Calculated properties

Q³ α-cristobalite SiO₂(101) surface (4.9 SiOH nm⁻²), band of the bend of OH bonded to Si (mixed with the motion of the slab's own bonds; Si-O stretch of OH bonded to Si; the lower in wavenumber of 2 such; 2 modes per cell) at the reacting site before the step O-HfCl3* + O → O-HfOCl2* + Cl (earlier: HfCl4 binds at O-H and loses Cl as HCl), 1.6 nm² supercell / GGA-PBEsol (remark: not checked against measurements; less sure, as it couples to atoms that were held) / IR intensity per cell with the field normal to the surface 72 km/mol